formula; symmetry; system; theory; result
orthorhombic Ta5Co; Cmmm; -; MACE-MPA-0 (machine-learned potential); "shear modulus (Hill average) 54.80 GPa; Young's modulus (Hill average) 150.1 GPa; Poisson's ratio (Hill average) 0.369; longitudinal speed of sound in a polycrystal 4.087 km/s; transverse speed of sound in a polycrystal 1.861 km/s; elastic Debye temperature 243.6 K"
tetragonal Zn2GaPN4; I-4; -; optPBE-vdW; bulk modulus 175 GPa
trigonal HfPd2O6; P-31m; -; r²SCAN; "density 8.049 g/cm³; mean distance to the nearest neighbour 2.000 Å; lattice constant a 5.084 Å; lattice constant c 4.492 Å; mean distance from the Hf site to its 6 nearest neighbours 2.095 Å"
rhombohedral Mg2RuGa3; R-3m; -; PBEsol; "elastic constant C33 243.6 GPa; elastic constant C44 74.81 GPa; Poisson's ratio (Hill average) 0.251; longitudinal speed of sound in a polycrystal 5.508 km/s; transverse speed of sound in a polycrystal 3.176 km/s; elastic Debye temperature 414.2 K"
orthorhombic BeZnSe2; Pmn2_1; -; DD-r²SCANH; calculated smallest direct gap 3.775 eV
tetragonal CuSc4AlTe8; P-42m; -; PET-OMat-S (machine-learned potential); volume 36 Å³/atom
ZnGa2SiAs4; I-42m; +2% biaxial strain in the (100) plane, other dimensions held; PET-OMAD-S (machine-learned potential); lowest optical phonon at the zone centre (negative if imaginary) 77.29 cm⁻¹
Mg2ZnPb3Se3Te3; P31m; -; HISS; calculated band gap 1.7 eV